Simulation summary

When AlVO3 in C2/m (spins up-up-down) is calculated with vdW-DF2, the electronic density of states near the Fermi level (within about 0.4 eV) is 0.381 states/eV per atom, the spin polarisation near the Fermi level is 36.84 %, the largest local magnetic moment (spin contribution) is 1.661 μB and the E − E(FM start) is 17.36 meV per V atom.
When rhombohedral LaClAt2 in R3m, #160 is calculated with TASK, the hole effective mass (harmonic mean over directions) is 0.665 mₑ.
When triclinic C7H5NO5 in P-1, #2 (-1.5% equibiaxial strain in (001)) is calculated with rVV10 (remark: doubtful), the effective mass of electrons is 3.35 mₑ.
When tetragonal TiTa2Mo5 in I4/mmm, #139 ([110] axis strained uniaxially by -1.6%) is calculated with r²SCAN, the mean lateral strain ε_lat is 0.630 %.
When tetragonal ordered CeSeBr0.5Cl0.5 in P-4m2, #115 ([001] axis strained uniaxially by +1%) is calculated with PBEsol+SOC, the net magnetization is 0.3 Bohr magnetons per atom.
When hexagonal Ti2ZrRuN4 in P-6m2, #187 is calculated with HISS, the electronic density of states near the Fermi level (within about 0.2 eV) is 0.278 states/eV per atom.
When tetragonal ordered CdGe0.5Si0.5N2 in I-42m, #121 (+3% equibiaxial strain in (001)) is calculated with LDA, the calculated lowest direct band-gap energy E_dir is 0.512 eV.
When trigonal Cd5HgS5Te in P3m1, #156 is calculated with rev-vdW-DF2, the calculated E_gap is 0.0 eV.
We ran r²SCAN on monoclinic ordered In0.375Ga0.5Al0.125As in Pm, #6 and found that its effective mass of electrons is 0.04 mₑ.
We ran PET-OMat-S (machine-learned potential) on orthorhombic Ca4Au4AlCd in Pmmm, #47 and found that its lowest zone-centre optic mode frequency (negative when imaginary) is 43.83 1/cm.
We ran optPBE-vdW on trigonal KZnInCl6 in P312, #149 and found that its elastic constant C13 is 14.98 GPa, its elastic constant C33 is 21.27 GPa, its elastic constant C44 is 9.61 GPa, its Poisson's ratio (Hill) is 0.328, its longitudinal sound velocity v_l (polycrystalline) is 3.441 km s⁻¹ and its v_t (polycrystal) is 1.740 km s⁻¹.
We ran MACE-MPA-0 (machine-learned potential) on orthorhombic ZrV3N4 in Cmmm, #65 and found that its mean atomic volume is 10 A^3/atom.